Computed values

[DFT (r2SCAN)] zinc-blende GeSi [F-43m], W on Si's site (remark: this charge state isn't settled): Bader charge of the W atom in charge state -1 = 0.47 e
[DFT (r2SCAN)] α-quartz GeO₂ [#152], tungsten interstitial (Wᵢ): Bader charge of the W atom in charge state +4 = 3.02 e, Bader charge of the W atom in charge state +2 = 3.05 e
[DFT (r2SCAN)] monoclinic HfO2 [P21/c], interstitial W: Bader charge of the W atom in charge state +6 = 2.98 e, Bader charge of the W atom in charge state +5 = 2.67 e, Bader charge of the W atom in charge state +3 = 1.98 e, Bader charge of the W atom in charge state +2 = 1.63 e, Bader charge of the W atom in charge state +1 = 1.22 e, Bader charge of the W atom in charge state 0 = 0.88 e
[r²SCAN+rVV10] 2H-MoSe2 [P63/mmc], W on Mo's site: Bader charge of the W atom in charge state 0 = 1.19 e
[DFT (r2SCAN)] HfZrO₄ [#2], tungsten substituting for zirconium (W(Zr)), an ordered alloy (remark: this charge state isn't settled): Bader charge of the W atom in charge state -2 = 1.85 e
[DFT (r2SCAN)] B-Ta₂O₅ [#15], tungsten interstitial (Wᵢ): Bader charge of the W atom in charge state +6 = 3.15 e, Bader charge of the W atom in charge state +5 = 2.83 e, Bader charge of the W atom in charge state +2 = 2.02 e, Bader charge of the W atom in charge state +1 = 1.75 e, Bader charge of the W atom in charge state 0 = 1.53 e
[DFT (r2SCAN)] YAl₃N₄ [#8], tungsten substituting for yttrium (W(Y)), an ordered alloy: Bader charge of the W atom in charge state +3 = 2.47 e, Bader charge of the W atom in charge state +2 = 2.18 e, Bader charge of the W atom in charge state +1 = 1.85 e, Bader charge of the W atom in charge state 0 = 1.49 e
[DFT (r2SCAN)] Dy2O3 [Ia-3], interstitial W: Bader charge of the W atom in charge state +6 = 3.03 e, Bader charge of the W atom in charge state +5 = 2.68 e, Bader charge of the W atom in charge state +4 = 2.28 e, Bader charge of the W atom in charge state +3 = 1.82 e, Bader charge of the W atom in charge state +2 = 1.43 e, Bader charge of the W atom in charge state +1 = 1.05 e
[DFT (r2SCAN)] alpha-AlF3 [R-3c], interstitial W (remark: this charge state isn't settled): Bader charge of the W atom in charge state -1 = -0.36 e, Bader charge of the W atom in charge state -2 = -0.94 e
[DFT (r2SCAN)] trigonal YOF, tungsten interstitial (Wᵢ) (remark: this charge state isn't settled): Bader charge of the W atom in charge state +6 = 3.06 e, Bader charge of the W atom in charge state +4 = 2.32 e, Bader charge of the W atom in charge state +3 = 1.92 e, Bader charge of the W atom in charge state +2 = 1.54 e, Bader charge of the W atom in charge state +1 = 1.13 e, Bader charge of the W atom in charge state 0 = 0.73 e
[DFT (r2SCAN)] rutile TiO₂, tungsten interstitial (Wᵢ) (remark: this charge state isn't settled): Bader charge of the W atom in charge state +1 = 1.92 e, Bader charge of the W atom in charge state 0 = 1.76 e
[DFT (r2SCAN)] wurtzite GaN [#186], tungsten interstitial (Wᵢ): Bader charge of the W atom in charge state +5 = 2.14 e, Bader charge of the W atom in charge state +4 = 1.80 e, Bader charge of the W atom in charge state +2 = 1.59 e, Bader charge of the W atom in charge state 0 = 1.28 e
[DFT (r2SCAN)] α-Ge, substitutional tungsten (W(Ge)) (remark: this charge state isn't settled): Bader charge of the W atom in charge state -1 = 0.47 e
[DFT (r2SCAN)] sinoite (Si₂ON₂), tungsten interstitial (Wᵢ): Bader charge of the W atom in charge state +2 = 1.32 e, Bader charge of the W atom in charge state +1 = 0.82 e, Bader charge of the W atom in charge state 0 = 0.51 e, Bader charge of the W atom in charge state -1 = 0.13 e, Bader charge of the W atom in charge state -2 = -0.30 e, Bader charge of the W atom in charge state -3 = -0.28 e
[DFT (r2SCAN)] t-ZrO₂, tungsten substituting for zirconium (W(Zr)): Bader charge of the W atom in charge state +2 = 3.15 e, Bader charge of the W atom in charge state +1 = 2.81 e, Bader charge of the W atom in charge state 0 = 2.45 e, Bader charge of the W atom in charge state -4 = 1.01 e
[r²SCAN+rVV10] zinc-blende InSb, tungsten substituting for indium (W(In)): Bader charge of the W atom in charge state +1 = 0.59 e
[DFT (r2SCAN)] hexagonal La₂O₃, tungsten substituting for lanthanum (W(La)): Bader charge of the W atom in charge state +3 = 3.14 e, Bader charge of the W atom in charge state +2 = 2.77 e, Bader charge of the W atom in charge state 0 = 1.76 e, Bader charge of the W atom in charge state -1 = 1.38 e, Bader charge of the W atom in charge state -3 = 0.77 e